DFT results

Compound, Case, Theory, Remark, Theoretical largest energy gap near the Fermi level [eV]
trirutile-type Li₂TiF₆, "O substituting for F (site 1 of 2), 8.33% O", vdW-DF-cx, doubtful, 2.675